Relaxed structures from a DFT study of interstitial N near the interface of SiO2 on Si3N4

They can include metastable forms and reference structures, such as a clean host or a free molecule. Learned potentials proposed many of the starting structures, and made any amorphous part.

A periodic cell (H11N82O75Si97, charge -2, net moment 1 μB), relaxed in r2SCAN:
265
Lattice="11.3 0 0 0 11.3 0 0.0291 0.0511 25.4063" pbc="T T T"
O 6.304 10.105 0.096
Si 6.862 8.58 0.223
N 1.778 6.444 0.342
Si 3.215 9.681 0.272
O 10.495 10.561 0.324
O 8.958 5.927 0.375
N 10.704 7.843 0.432
Si 9.645 2.235 0.7
O 4.977 5.898 0.811
N 4.188 8.33 0.8
O 11.107 2.923 0.909
N 1.675 9.234 0.857
N 3.79 11.105 1.03
Si 1.17 1.983 1.052
Si 6.113 4.785 1.129
Si 5.526 10.894 1.242
N 8.331 3.092 1.312
Si 3.476 3.813 1.344
Si 10.002 6.599 1.426
N 6.29 1.025 1.579
O 2.568 2.509 1.663
N 5.089 3.491 1.733
N 9.275 0.847 1.827
N 6.639 7.926 1.808
Si 10.634 11.103 1.893
N 11.197 5.487 2.003
Si 1.523 6.113 1.973
Si 7.79 1.58 2.08
N 0.691 0.856 2.205
N 2.712 4.955 2.335
Si 5.044 8.386 2.364
N 7.116 5.266 2.462
Si 1.327 9.152 2.577
Si 5.531 2.125 2.717
Si 8.051 3.874 2.834
N 11.003 9.736 2.843
N 5.229 10.03 2.75
Si 3.774 10.983 2.844
N 9.169 7.107 2.908
Si 7.416 6.92 2.973
H 10.287 9.027 2.962
N 1.518 7.505 3.084
N 7.086 2.515 3.416
Si 11.001 4.608 3.482
H 3.68 6.841 3.505
N 2.408 10.158 3.48
N 4.336 1.2 3.58
N 0.905 3.421 3.747
N 4.44 7.48 3.696
Si 0.738 1.688 3.828
N 9.506 3.844 3.765
Si 2.427 4.246 3.872
H 9.768 1.905 4.14
N 10.487 1.256 4.421
N 11.206 5.994 4.646
Si 9.704 6.733 4.556
N 6.871 7.417 4.579
N 3.565 3.487 4.844
N 2.496 5.613 4.821
Si 1.431 6.871 4.763
N 2.002 1.131 4.863
Si 3.578 1.841 5.046
N 8.473 5.577 5.129
Si 1.946 10.707 5.084
Si 5.29 7.22 5.178
H 7.49 2.396 5.309
Si 9.055 4.037 5.497
N 0.377 10.403 5.645
Si 10.325 0.314 5.785
N 9.312 7.814 5.849
Si 7.828 6.881 5.935
N 8.175 2.679 6.014
N 4.962 5.688 6
Si 3.458 4.831 6.061
N 1.903 7.735 6.204
N 3.174 10.157 6.179
H 5.684 10.725 6.23
N 8.975 10.705 6.341
H 10.85 5.048 6.453
N 4.263 1.549 6.601
N 5.135 8.308 6.569
N 10.173 4.338 6.704
Si 3.418 8.546 6.789
Si 9.344 9.107 6.924
Si 4.438 11.149 6.864
N 10.816 0.87 7.286
N 2.281 5.213 7.387
Si 5.871 5.296 7.429
N 7.069 6.614 7.419
Si 0.433 10.661 7.353
Si 7.576 2.494 7.633
N 6.223 3.604 7.652
Si 1.866 6.823 7.741
N 7.789 9.195 7.843
N 6.915 0.873 7.917
Si 4.648 2.763 7.915
Si 6.397 8.187 7.894
Si 8.115 10.935 7.891
N 10.808 9.338 7.951
N 1.734 0.217 8.077
N 0.617 3.179 8.258
Si 10.291 3.792 8.288
N 3.213 7.724 8.319
Si 0.61 1.507 8.386
N 9.028 2.674 8.625
Si 1.963 4.111 8.637
N 4.382 10.835 8.581
N 3.256 3.119 8.883
N 4.989 5.602 8.859
N 0.595 7.013 8.925
Si 5.745 0.472 9.196
Si 0.288 8.663 9.299
Si 2.761 10.931 9.31
Si 4.345 7.061 9.448
N 8.919 11.249 9.399
N 5.654 8.224 9.5
N 5.197 1.987 9.574
N 10.218 4.922 9.579
H 5.332 5.022 9.617
Si 9.588 1.503 9.815
N 1.764 9.573 9.84
N 11.273 1.226 9.958
N 1.697 4.914 10.141
H 9.451 4.748 10.213
Si 0.239 5.809 10.179
Si 3.702 2.331 10.35
N 6.481 10.81 10.396
N 2.747 0.873 10.532
Si 8.084 0.054 10.888
N 10.918 8.783 10.88
Si 5.858 9.266 10.863
N 3.857 6.533 11.028
H 8.782 7.186 10.97
Si 1.129 1.037 11.233
N 8.705 1.676 11.267
Si 2.9 5.053 11.319
Si 1.185 9.333 11.443
N 3.696 3.541 11.659
Si 9.949 7.65 11.732
N 11.123 6.339 11.805
N 4.425 9.202 11.918
O 7.002 8.86 11.985
N 1.105 2.397 12.139
N 0.945 10.829 12.185
Si 3.721 7.668 12.304
N 2.008 8.098 12.424
N 8.531 10.948 12.542
O 2.189 5.484 12.744
Si 1.102 6.682 12.897
Si 8.753 1.343 12.997
O 5.517 4.667 13.079
Si 7.263 10.027 13.12
N 5.883 11.098 13.114
Si 4.294 3.581 13.307
N 9.52 8.245 13.295
Si 4.455 10.229 13.348
O 7.366 2.035 13.541
H 10.064 9.072 13.525
Si 0.506 2.234 13.601
O 10.099 2.22 13.611
O 3.138 11.105 13.608
O 4.818 2.147 13.801
N 4.582 7.057 13.778
Si 1.538 10.894 13.76
Si 5.934 5.964 13.949
O 7.38 6.762 13.859
Si 6.087 1.212 14.036
O 0.874 0.874 14.453
O 0.691 6.96 14.46
Si 8.316 7.971 14.486
O 0.79 3.422 14.641
O 3.348 3.951 14.648
N 7.411 9.43 14.726
O 1.171 9.594 14.655
N 9.517 1.341 14.777
N 4.712 9.547 14.948
Si 4.364 7.927 15.255
O 6.17 5.237 15.391
Si 1.323 8.153 15.376
O 6.2 0.542 15.54
Si 2.099 3.462 15.584
O 2.843 7.75 15.743
Si 6.137 10.192 15.683
O 9.03 7.766 15.927
O 2.378 1.976 16.251
Si 9.978 1.817 16.367
O 5.392 7.405 16.429
O 10.271 3.38 16.691
O 1.487 4.454 16.762
Si 6.209 6.037 16.78
O 0.641 8.326 16.834
O 10.398 5.864 16.913
O 11.267 1.096 17.082
O 8.659 1.381 17.192
Si 9.19 6.864 17.249
Si 1.555 0.98 17.286
Si 11.227 4.536 17.292
O 6.065 9.957 17.305
O 7.687 6.24 17.43
O 1.837 10.649 17.402
O 5.385 5.116 17.782
Si 1.11 9.323 18.031
O 4.615 2.752 18.334
O 7.22 3.22 18.548
Si 7.912 1.742 18.552
O 2.139 1.573 18.697
Si 5.735 3.864 18.72
O 9.588 7.598 18.655
O 11.026 9.793 18.748
Si 5.739 10.768 18.67
O 4.268 0.136 18.784
O 6.734 0.705 18.809
O 11.278 4.517 18.91
Si 3.709 1.632 19.085
O 2.022 8.437 19.09
Si 9.919 8.914 19.543
O 8.967 1.512 19.754
O 8.499 9.638 19.794
O 5.951 9.834 19.994
O 3.738 6.525 20.123
O 5.654 4.556 20.181
Si 2.364 7.403 20.318
Si 0.51 4.819 20.395
O 1.125 6.34 20.515
O 3.818 2.121 20.622
O 1.706 3.769 20.675
Si 7.307 9.834 20.889
Si 4.742 5.596 21.029
O 10.559 8.76 21.04
Si 8.901 0.976 21.278
O 10.545 4.53 21.404
Si 3.015 3.241 21.459
O 10.197 0.065 21.618
O 2.681 8.299 21.649
O 7.609 11.301 21.562
O 3.851 4.56 21.912
O 5.705 6.523 21.927
O 7.242 8.655 22.003
O 8.884 2.369 22.11
Si 10.805 9.959 22.136
O 1.092 10.233 22.362
Si 9.973 3.5 22.544
O 2.591 2.44 22.77
Si 6.757 7.339 22.851
Si 2.122 9.113 22.926
O 11.232 2.627 23.035
O 8.021 6.387 23.243
O 10.108 9.45 23.494
Si 1.367 2.897 23.69
O 9.297 4.271 23.794
O 1.416 4.577 23.763
O 1.202 8.084 23.777
O 3.655 6.499 24.002
O 3.197 9.708 24.007
N 6.089 7.731 24.377
Si 8.286 5.336 24.473
Si 2.515 5.462 24.59
H 9.524 1.787 24.743
O 1.517 1.825 24.895
O 6.884 4.734 25.054
Si 4.683 7.122 25.135
Si 9.949 9.244 25.09
O 3.342 4.204 25.191
O 8.429 8.843 25.308
Si 1.054 7.957 25.382

A periodic cell (H11N82O75Si97, charge -1), relaxed in r2SCAN:
265
Lattice="11.3 0 0 0 11.3 0 0.0291 0.0511 25.4063" pbc="T T T"
O 6.298 10.135 0.113
Si 6.852 8.607 0.231
N 1.779 6.467 0.346
Si 3.203 9.713 0.27
O 10.476 10.586 0.33
O 8.952 5.934 0.38
N 10.698 7.865 0.439
Si 9.629 2.26 0.702
O 4.961 5.93 0.828
N 4.176 8.364 0.815
N 1.661 9.267 0.85
O 11.09 2.946 0.931
N 3.777 11.14 1.038
Si 1.152 2.005 1.059
Si 6.096 4.814 1.13
N 8.311 3.113 1.312
Si 3.466 3.824 1.332
Si 5.512 10.923 1.25
Si 9.992 6.617 1.42
N 6.271 1.053 1.598
O 2.556 2.525 1.672
N 5.074 3.519 1.748
N 9.26 0.874 1.84
N 6.624 7.962 1.827
Si 10.613 11.127 1.894
N 11.192 5.508 2.005
Si 1.518 6.134 1.97
Si 7.775 1.605 2.085
N 0.675 0.878 2.218
N 2.699 4.957 2.334
Si 5.031 8.427 2.376
N 7.1 5.288 2.465
Si 1.308 9.196 2.56
Si 5.522 2.158 2.727
Si 8.038 3.897 2.831
N 10.984 9.765 2.849
N 5.211 10.073 2.769
Si 3.757 11.03 2.85
N 9.155 7.114 2.912
H 10.276 9.045 2.948
Si 7.401 6.938 2.967
N 1.489 7.549 3.068
N 7.075 2.544 3.428
Si 10.986 4.621 3.468
H 3.641 6.916 3.52
N 2.394 10.192 3.477
N 4.309 1.266 3.611
N 4.43 7.514 3.715
Si 0.722 1.694 3.839
N 0.886 3.429 3.755
N 9.499 3.852 3.756
Si 2.391 4.252 3.863
H 9.739 1.867 4.126
N 10.478 1.26 4.443
N 11.188 6.009 4.646
Si 9.681 6.731 4.553
N 6.863 7.399 4.593
N 2.453 5.688 4.728
Si 1.375 6.937 4.731
N 1.988 1.147 4.896
N 3.461 3.537 4.988
Si 3.554 1.871 5.1
N 8.469 5.561 5.146
Si 1.942 10.715 5.085
Si 5.286 7.236 5.186
H 7.463 2.421 5.303
Si 9.062 4.023 5.489
N 0.377 10.385 5.646
Si 10.323 0.295 5.789
Si 7.822 6.863 5.945
N 9.296 7.801 5.857
N 8.151 2.686 6.013
Si 3.356 5.009 5.958
N 4.919 5.683 6.034
N 1.905 7.726 6.208
N 3.18 10.152 6.171
H 5.697 10.729 6.221
N 8.972 10.689 6.347
H 10.879 5.008 6.421
N 4.276 1.543 6.641
N 5.138 8.306 6.581
N 10.209 4.292 6.68
Si 3.419 8.546 6.794
Si 9.34 9.089 6.93
Si 4.448 11.125 6.864
N 10.817 0.845 7.292
N 2.327 5.194 7.356
N 7.055 6.587 7.425
Si 0.428 10.633 7.355
Si 5.858 5.289 7.455
Si 7.583 2.476 7.628
N 6.167 3.566 7.649
Si 1.875 6.814 7.743
N 6.909 0.857 7.936
Si 6.397 8.172 7.911
N 7.788 9.177 7.851
Si 8.122 10.916 7.898
Si 4.764 2.571 8.049
N 10.808 9.307 7.951
N 1.739 0.184 8.07
N 0.671 3.147 8.23
Si 10.326 3.758 8.268
N 3.222 7.706 8.318
Si 0.622 1.475 8.383
N 9.032 2.663 8.612
Si 2.019 4.074 8.611
N 4.389 10.798 8.582
N 3.356 3.124 8.846
N 4.969 5.578 8.868
N 0.605 6.979 8.914
Si 5.768 0.38 9.229
Si 0.29 8.633 9.301
Si 2.756 10.901 9.31
N 8.929 11.235 9.396
Si 4.345 7.048 9.463
N 5.661 8.194 9.512
N 5.217 1.893 9.644
N 10.259 4.87 9.569
H 5.299 4.996 9.63
Si 9.588 1.491 9.818
N 1.766 9.545 9.838
N 11.274 1.22 9.95
N 1.744 4.889 10.103
H 9.48 4.71 10.193
Si 0.268 5.769 10.174
Si 3.703 2.313 10.371
N 6.522 10.739 10.404
N 2.735 0.872 10.505
N 10.924 8.748 10.878
Si 5.879 9.212 10.894
Si 8.115 11.319 10.904
N 3.867 6.517 11.036
H 8.793 7.142 10.968
Si 1.122 1.024 11.233
N 8.716 1.647 11.272
Si 2.92 5.036 11.317
Si 1.188 9.308 11.447
N 3.713 3.524 11.653
Si 9.957 7.609 11.735
N 11.145 6.303 11.792
N 4.436 9.177 11.921
O 7.019 8.817 12.013
N 1.116 2.389 12.128
N 0.952 10.813 12.174
Si 3.729 7.648 12.319
N 2.014 8.073 12.418
N 8.55 10.92 12.553
O 2.196 5.455 12.733
Si 1.113 6.657 12.899
Si 8.768 1.323 13.018
O 5.521 4.651 13.077
Si 7.278 10.003 13.136
N 5.898 11.074 13.104
Si 4.306 3.562 13.318
N 9.529 8.202 13.297
Si 4.467 10.21 13.352
O 7.371 2.015 13.533
H 10.097 9.009 13.542
Si 0.52 2.232 13.596
O 10.114 2.228 13.6
O 3.146 11.085 13.587
O 4.824 2.119 13.784
N 4.583 7.037 13.783
Si 1.546 10.881 13.754
O 7.382 6.737 13.878
Si 6.096 1.189 14.031
Si 5.936 5.942 13.963
O 0.886 0.866 14.437
O 0.703 6.942 14.457
Si 8.324 7.945 14.498
O 0.812 3.421 14.628
O 3.361 3.933 14.647
O 1.176 9.576 14.64
N 7.421 9.409 14.737
N 9.531 1.338 14.764
N 4.721 9.532 14.946
Si 4.369 7.913 15.262
O 6.156 5.211 15.403
Si 1.327 8.141 15.379
O 6.21 0.522 15.532
Si 2.109 3.451 15.589
O 2.847 7.74 15.744
Si 6.144 10.173 15.694
O 9.048 7.756 15.933
O 2.38 1.964 16.249
Si 9.98 1.819 16.363
O 5.407 7.396 16.425
O 10.286 3.381 16.67
O 1.499 4.447 16.761
Si 6.214 6.023 16.787
O 0.641 8.323 16.83
O 10.415 5.862 16.922
O 11.265 1.089 17.071
O 8.653 1.4 17.179
Si 1.554 0.975 17.29
Si 11.238 4.53 17.294
Si 9.2 6.854 17.258
O 6.054 9.948 17.311
O 7.698 6.224 17.42
O 1.834 10.645 17.402
O 5.385 5.124 17.801
Si 1.106 9.319 18.032
O 4.606 2.761 18.349
Si 7.908 1.747 18.547
O 7.213 3.223 18.557
O 2.131 1.575 18.699
Si 5.73 3.869 18.737
O 9.585 7.592 18.664
O 11.019 9.787 18.745
Si 5.732 10.771 18.673
O 4.263 0.143 18.786
O 6.734 0.702 18.793
O 11.284 4.5 18.911
Si 3.7 1.636 19.094
O 2.019 8.437 19.089
Si 9.914 8.912 19.547
O 8.966 1.513 19.745
O 8.492 9.635 19.798
O 5.943 9.841 19.998
O 3.733 6.529 20.134
O 5.651 4.56 20.2
Si 2.359 7.406 20.32
Si 0.504 4.822 20.396
O 1.118 6.344 20.512
O 3.805 2.122 20.634
O 1.697 3.773 20.692
Si 7.3 9.843 20.89
Si 4.736 5.601 21.042
O 10.556 8.769 21.046
Si 8.895 0.986 21.271
O 10.535 4.543 21.403
Si 3.009 3.247 21.469
O 10.191 0.078 21.621
O 7.604 11.312 21.558
O 2.672 8.307 21.651
O 3.843 4.567 21.927
O 5.692 6.533 21.945
O 7.229 8.673 22.014
O 8.874 2.38 22.102
Si 10.798 9.973 22.136
O 1.084 10.248 22.369
Si 9.957 3.514 22.538
O 2.581 2.454 22.786
Si 6.744 7.359 22.858
Si 2.116 9.128 22.922
O 11.214 2.646 23.046
O 8.011 6.413 23.257
O 10.1 9.466 23.499
Si 1.351 2.916 23.692
O 9.274 4.281 23.793
O 1.403 4.596 23.775
O 1.198 8.099 23.779
O 3.649 6.526 24.01
O 3.191 9.726 24.01
N 6.078 7.757 24.391
Si 8.273 5.351 24.472
Si 2.51 5.483 24.585
H 9.518 1.804 24.748
O 1.495 1.848 24.906
O 6.868 4.76 25.061
Si 4.671 7.152 25.145
Si 9.939 9.265 25.09
O 3.343 4.225 25.185
O 8.422 8.86 25.332
Si 1.047 7.979 25.38

A periodic cell (H11N82O75Si97, charge -1), relaxed in r2SCAN:
265
Lattice="11.3 0 0 0 11.3 0 0.0291 0.0511 25.4063" pbc="T T T"
O 6.31 10.161 0.133
Si 6.875 8.639 0.239
N 1.801 6.486 0.338
Si 3.222 9.744 0.299
O 10.503 10.607 0.323
O 9.024 5.906 0.356
N 10.725 7.882 0.429
Si 9.638 2.278 0.695
O 5.009 5.937 0.78
N 4.193 8.38 0.811
O 11.091 2.975 0.934
N 1.68 9.288 0.865
Si 1.157 2.039 1.053
Si 6.144 4.817 1.079
N 3.786 11.164 1.073
N 8.311 3.124 1.298
Si 3.491 3.848 1.315
Si 5.519 10.935 1.278
Si 10.02 6.63 1.412
N 6.281 1.061 1.613
O 2.569 2.554 1.652
N 5.102 3.532 1.713
N 9.272 0.892 1.83
N 6.637 7.984 1.825
Si 10.629 11.148 1.888
N 11.217 5.525 2.001
Si 1.539 6.15 1.962
Si 7.785 1.621 2.084
N 0.681 0.908 2.216
N 2.731 4.98 2.327
N 7.122 5.306 2.429
Si 5.039 8.436 2.374
Si 1.315 9.213 2.572
Si 5.529 2.179 2.722
Si 8.048 3.918 2.815
N 5.212 10.078 2.792
N 9.162 7.127 2.898
N 10.992 9.789 2.853
Si 3.761 11.044 2.879
Si 7.406 6.949 2.958
H 10.279 9.074 2.953
N 1.489 7.563 3.066
N 7.083 2.571 3.418
Si 10.993 4.638 3.462
H 3.639 6.906 3.481
N 2.388 10.209 3.504
N 4.314 1.29 3.617
N 0.895 3.45 3.736
N 9.504 3.869 3.744
N 4.421 7.507 3.69
Si 0.719 1.72 3.841
Si 2.402 4.266 3.849
H 9.739 1.893 4.135
N 10.484 1.308 4.477
Si 9.673 6.743 4.544
N 11.178 6.018 4.64
N 6.844 7.406 4.582
N 2.439 5.697 4.721
Si 1.359 6.944 4.724
N 1.98 1.167 4.895
N 3.455 3.55 4.986
Si 3.544 1.886 5.103
N 8.454 5.576 5.124
Si 1.906 10.742 5.106
Si 5.26 7.234 5.168
H 7.444 2.456 5.251
Si 9.049 4.041 5.475
N 0.348 10.451 5.695
Si 10.311 0.356 5.836
Si 7.805 6.875 5.933
N 9.287 7.806 5.851
N 8.113 2.712 5.985
Si 3.324 5.016 5.963
N 4.888 5.688 6.02
N 1.861 7.731 6.201
N 3.098 10.168 6.22
N 8.956 10.704 6.299
H 10.866 5.022 6.409
H 5.588 10.704 6.355
N 5.083 8.303 6.555
N 4.22 1.552 6.657
N 10.188 4.318 6.673
Si 3.368 8.551 6.795
Si 9.332 9.105 6.916
Si 4.326 11.145 6.942
N 10.763 0.875 7.379
N 2.28 5.199 7.356
Si 5.819 5.29 7.438
N 7.02 6.585 7.404
Si 0.389 10.67 7.41
Si 7.517 2.496 7.587
N 6.109 3.568 7.633
Si 1.826 6.821 7.739
N 7.729 9.181 7.768
Si 8.04 10.92 7.788
N 6.844 0.873 7.916
Si 6.348 8.171 7.869
N 10.797 9.302 7.963
Si 4.713 2.575 8.062
N 1.654 0.226 8.181
N 0.619 3.164 8.26
Si 10.284 3.787 8.264
N 3.172 7.711 8.311
Si 0.556 1.506 8.522
N 8.963 2.712 8.558
Si 1.981 4.078 8.616
N 4.256 10.843 8.655
N 3.306 3.121 8.841
N 4.916 5.567 8.845
N 0.592 6.981 8.946
Si 5.685 0.381 9.213
N 8.931 11.181 9.236
Si 0.275 8.642 9.333
Si 4.299 7.039 9.434
N 5.609 8.173 9.464
Si 2.64 10.99 9.459
N 10.235 4.879 9.583
H 5.246 4.985 9.608
Si 9.449 1.489 9.704
N 5.154 1.888 9.658
N 1.729 9.562 9.896
N 11.147 1.385 10.115
N 1.724 4.857 10.142
H 9.403 4.818 10.152
Si 0.256 5.76 10.198
N 6.45 10.646 10.293
Si 3.625 2.309 10.381
N 2.543 0.99 10.634
Si 8.029 11.166 10.681
N 10.911 8.739 10.912
Si 5.806 9.163 10.857
N 8.355 1.566 11.014
N 3.857 6.541 11.022
H 8.798 7.112 11.027
Si 2.946 5.05 11.318
Si 1.172 9.306 11.501
Si 0.756 1.123 11.629
N 3.781 3.558 11.608
N 11.154 6.275 11.825
Si 9.978 7.585 11.766
N 4.393 9.22 11.923
O 6.935 8.709 11.965
N 8.59 10.713 12.247
Si 3.723 7.666 12.317
N 0.988 10.76 12.317
N 2.005 8.038 12.418
Si 8.932 1.117 12.544
N 10.545 1.475 12.705
O 1.703 2.159 12.703
O 2.24 5.437 12.746
O 5.647 4.746 12.934
Si 1.139 6.62 12.923
Si 7.327 9.922 13.019
N 5.994 11.054 13.07
Si 4.529 3.558 13.189
N 9.609 8.187 13.334
Si 4.512 10.259 13.361
H 10.133 9.043 13.502
O 5.353 2.243 13.581
N 4.643 7.055 13.749
O 3.208 11.162 13.685
O 7.936 1.588 13.758
N 1.114 2.928 13.863
Si 6.007 5.976 13.913
O 7.461 6.757 13.922
Si 1.627 10.78 13.881
Si 6.401 1.126 14.004
Si 11.206 1.784 14.186
O 3.553 3.741 14.525
O 0.809 6.849 14.512
Si 8.406 7.966 14.53
O 1.504 9.399 14.699
N 7.515 9.441 14.671
O 0.681 0.45 14.76
N 4.788 9.522 14.934
Si 2.178 3.189 15.216
O 10.229 2.328 15.328
O 6.171 5.171 15.331
Si 4.476 7.892 15.252
O 6.27 0.515 15.522
Si 1.5 7.989 15.454
Si 6.223 10.167 15.657
O 3.013 7.566 15.843
O 9.111 7.793 15.979
O 2.415 1.816 16.135
O 1.329 4.193 16.26
O 5.593 7.399 16.355
Si 6.31 5.978 16.717
O 10.457 5.764 16.81
Si 10.206 2.012 16.897
O 0.79 8.208 16.889
O 8.723 1.484 17.193
Si 9.287 6.792 17.231
Si 1.684 0.898 17.303
O 0.075 1.005 17.333
Si 0.156 4.609 17.345
O 7.803 6.119 17.342
O 6.148 9.936 17.278
O 1.944 10.571 17.445
O 10.475 3.376 17.698
O 5.467 5.13 17.766
Si 1.204 9.252 18.072
O 4.71 2.774 18.362
Si 7.95 1.765 18.569
O 7.287 3.244 18.603
Si 5.814 10.751 18.639
O 2.279 1.596 18.651
Si 5.81 3.903 18.738
O 9.671 7.496 18.663
O 11.086 9.704 18.728
O 4.354 0.135 18.768
O 6.799 0.697 18.764
O 0.688 5.086 18.796
Si 3.825 1.636 19.099
O 2.1 8.42 19.175
Si 9.978 8.841 19.537
O 9.044 1.478 19.717
O 8.558 9.576 19.771
O 6.023 9.828 19.965
O 5.74 4.604 20.189
O 3.842 6.563 20.19
Si 0.748 4.961 20.411
Si 2.504 7.47 20.445
O 3.907 2.102 20.648
O 1.838 3.799 20.689
O 1.305 6.433 20.865
Si 7.374 9.84 20.863
O 10.606 8.746 21.048
Si 4.835 5.612 21.074
O 10.655 4.535 21.206
Si 8.972 0.988 21.252
Si 3.127 3.24 21.485
O 7.674 11.317 21.516
O 10.251 0.07 21.614
O 2.875 8.436 21.707
O 8.96 2.415 22.028
O 3.973 4.548 21.953
O 5.79 6.533 21.978
O 7.283 8.707 22.016
Si 10.847 9.959 22.129
Si 10.051 3.567 22.411
O 1.129 10.261 22.353
O 2.66 2.466 22.802
Si 6.81 7.403 22.875
Si 2.193 9.198 22.95
O 11.293 2.698 22.953
O 8.097 6.496 23.273
O 10.141 9.47 23.495
Si 1.403 2.948 23.663
O 9.354 4.355 23.653
O 1.447 4.63 23.738
O 1.273 8.147 23.782
O 3.678 6.561 23.996
O 3.228 9.822 24.048
Si 8.351 5.371 24.425
N 6.112 7.799 24.388
Si 2.539 5.517 24.569
H 9.54 1.849 24.727
O 1.485 1.891 24.892
O 6.937 4.776 25.01
Si 4.704 7.181 25.129
Si 9.967 9.284 25.087
O 3.362 4.253 25.171
O 8.447 8.895 25.34
Si 1.079 8.005 25.378
